Simulation summary

ωB97M-V//ωB97X-D3(BJ) predicts that the reactant complex (RC) for the ligand-exchange reaction Nb(CH3O)5 + AlCl3 → Nb(CH3O)4Cl + Al(CH3O)Cl2 in the gas phase (singlet) (remark: not checked against measurements) has a 298 K enthalpy referenced to the isolated reactants of -184.8 kJ/mol.

PBEsol on HSE06 geometries predicts that a nitrogen–phosphorus defect pair (N(i)–P(N)) in GaN (charge 0, spin 1/2, about Cs symmetry, nucleus: Ga with 4 N at 1.91 to 1.96 Å, 4.7 Å from the atom with the most spin, mean of 2 alike) (remark: the isotropic part lacks core polarization) has an isotropic hf interaction constant a of ⁶⁹Ga of 32.6 MHz and a b(⁶⁹Ga) (axial hf term, A∥ = a + 2b) of 2.54 MHz.

DFT (r2SCAN) predicts that Ta on the Al site at the coincidence interface between NiAl(110) and O-terminated α-quartz SiO2(0001) (substituting for Al 1.2 Å from the interface plane, one solute atom per 1.74 nm², matched at 15:8 surface cells, rotated by 30°, SiO2 strained by 2.9% and 0.8%) (remark: not checked against measurements; an idealized interface, with no sites tried inside the SiO2; the partner has distorted) has an E_seg vs. substitutional solute in bulk NiAl (E_seg < 0: segregation favored) of -0.87 eV.

HSE06 on r²SCAN geometries gives an O atom (neighbours Zn at 1.97 Å (which has 5 O), In at 2.20 Å (6 O), In at 2.27 Å (4 O), In at 2.28 Å (5 O); 3.11 Å from the defect) at an O vacancy holding one H (charge 0; as H on metal; the missing O was bonded to 2 In and 2 Zn; nearest metals Zn at 1.9 Å, In at 2.0 Å, In at 2.0 Å, Zn at 2.3 Å and Zn at 3.1 Å) in amorphous InGaZnO_x (In/Ga/Zn molar ratio 5/1/6) (remark: a learned potential made the glass; it may ionize in a larger cell; this form is never the stable one in HSE06) a site-projected s spin magnetisation (PAW sphere) of 0.009 electrons and a p component of the local spin magnetization in the PAW sphere of 0.090 electrons.

r²SCAN ΔSCF on HSE06 geometries predicts that a Si atom (bonded to 3 Si at 2.34 to 2.40 Å; 3.5 Å from the defect's centre; 7.6 Å into the Si from the interface) at a Si vacancy (charge -2; 7.7 Å into the Si from the interface) in a stack of SiO2 on Si(001) under 1.5% biaxial compression (remark: atoms' shifts narrowly missed their lab check; one small model of the interface; the frozen core made Si's shifts 12% too large in test molecules) has a Si 2p core-level shift relative to the same atom in the defect-free structure of -1.05 eV.

rev-vdW-DF2 on r²SCAN+rVV10 geometries predicts that Cd adatom on a free-standing 1T-ZrS2 monolayer with a nearest-neighbour S divacancy across the layer, one vacancy in the top and one in the bottom face (remark: the same calculation in r2SCAN+rVV10 missed its lab check; the empty opening is metastable) has an E_bind at the most favourable binding site, free-atom reference, positive when bound of 0.95 eV, an E_TS (through-sheet penetration, free atom = 0) of 0.60 eV, an energy relative to an adatom on the pristine sheet at its deepest site of -0.76 eV and an energy at the through-sheet saddle point with respect to an adatom on the defect-free sheet of 0.79 eV.

PBEsol on r²SCAN+rVV10 geometries predicts that a shorted capacitor of polar (Pca21) Hf0.5Zr0.5O2 (001) between Mo(110) electrodes (8 cation planes thick, ordered alloy, bcc Mo strained to fit the film, abrupt single-domain model, polarization counted from cubic fluorite, with Hf in place of all the outermost cations at its top interface, at the top electrode) (remark: the same calculation in r2SCAN+rVV10 missed its lab check; includes any change in the interface's bonding) has an n-type SBH difference between polarization states (away from minus toward the electrode) of 0.02 eV.

binary-encounter-Bethe (BEB) theory on G0W0 levels//ωB97X-D3(BJ) gives gaseous AlMe3(SMe2) (name: (dimethyl sulfide)trimethylaluminium) (remark: not checked against measurements) a Maxwell-averaged electron ionisation rate coefficient ⟨σv⟩ at T_e = 2 eV of 7.1e-16 m³/s, a Maxwell-averaged electron ionisation rate coefficient ⟨σv⟩ at T_e = 3 eV of 5.6e-15 m³/s, a Maxwell-averaged electron ionisation rate coefficient ⟨σv⟩ at T_e = 5 eV of 3.5e-14 m³/s and a Maxwell-averaged electron ionisation rate coefficient ⟨σv⟩ at T_e = 10 eV of 1.8e-13 m³/s.

HSE06 ΔSCF on r²SCAN+rVV10 geometries predicts that a C atom (in C4H13HfN2O; bonded to 3 H and N; one of 4 alike) of the adsorbed product of the step O-Hf(NMe2)3* + H2O → O-Hf(NMe2)2(OH)* + HNMe2 (earlier: Hf(NMe2)4 binds at O-H and loses NMe2 as HNMe2) on (-111)-oriented monoclinic ZrO2 after surface hydroxylation (4.5 × 10¹⁴ OH/cm² in bridging sites) (coverage 0.75 per nm²) (remark: its lab check passed, but had no case like this; the product may have lower forms) has an E_B(C 1s) (adsorbate-free surface E_vac = 0, calibrated to one experimental line) of 290.10 eV.

DFT (r2SCAN) gives As substituting for Si at the coincidence interface of tetragonal MoSi2(110) with Ru(0001) (one solute atom per 1.24 nm², matched at 7:19 surface cells, rotated by 4.2°, Ru strained by 1.6% and 1.3%) (remark: this method missed its lab check; an idealized interface, with no sites tried inside the Ru; the conductor would break within itself first) a ΔW_sep per solute atom (Rice-Wang), solute on the Ru fracture surface, negative for embrittlement of -1.53 eV and a Δ(2γ_int), solute on the Ru fracture surface of -0.20 J m-2.

harmonic transition-state theory on rev-vdW-DF2 predicts that the elementary reaction ZrCl4(ads) + AlH2(ads) → AlH2Cl(ads) + ZrCl3(ads) on the Al-terminated (110) surface of ZrAl3 (D0_23) (remark: this method missed its lab check on barriers) has a log10 of the forward rate constant in s⁻¹ at 200 °C, per site at unit coverages of 7.5, a log10 of the forward rate constant in s⁻¹ at 300 °C, per site at unit coverages of 8.4, a log10 of the forward rate constant in s⁻¹ at 400 °C, per site at unit coverages of 9.0 and a base-10 logarithm of the per-site reverse rate constant in s⁻¹ at 300 °C and unit coverages of 11.0.

DFT (r2SCAN) gives a Zn atom (bonded to 4 O; 2.41 Å from the defect) at interstitial H (charge -1; as a hydroxyl; nearest metals Zn at 2.2 Å, In at 2.4 Å, Zn at 2.4 Å, Zn at 2.7 Å and Zn at 3.0 Å) in amorphous In-Ga-Zn oxide (In:Ga:Zn = 1:1:2) (remark: such values missed their lab check; a learned potential made the glass; it may ionize in a larger cell; metals trap two of the electrons, and in HSE06 such forms are almost never as stable as charge +1) a C_Q(⁶⁷Zn) of 23.4 MHz and a η_Q of 0.24.

hybrid DFT (HSE06) predicts that a germanium–germanium defect pair (Ge(Si)–Ge(Si)) in β-Si3N4 (charge -1, spin 1/2, about C1 symmetry, nucleus: Si with 4 N at 1.73 to 1.74 Å, 4.51 Å from the atom with the most spin) (remark: this charge is never the stable one) has a spin density integrated over the atom's Voronoi cell of 0.006 electrons, a l = 0 projected spin population in the atom's PAW sphere of 0.002 electrons and an integrated p spin density inside the atomic PAW sphere of 0.003 electrons.

optB86b-vdW on r²SCAN geometries gives Si dissolved in W in Pm-3n (remark: the same calculation in r2SCAN missed its lab check) an equilibrium interstitial diffusion activation energy Q, measured from its lowest-energy site of 5.09 eV.

DFT (r2SCAN) predicts that Ga on Al's site near the interface of amorphous Al2O3 on amorphous In3GaZn2O8 (0.5 Å into the amorphous Al2O3 from interface 1, at a site bonded to 4 O, Fermi level at the VBM of amorphous In3GaZn2O8, against α-Ga and fcc Al) (remark: one site in one model; not checked against measurements) has a defect formation energy E_f for q = 0 of 2.97 eV.

DD-PBE0 on r²SCAN+rVV10 geometries predicts that rock-salt MgO with 1 Zr for Mg and 1 Mg vacancy in 16 formula units (lowest arrangement found, stress-free, space group I4/mmm) (remark: not checked against measurements) has a calculated band gap of 7.75 eV.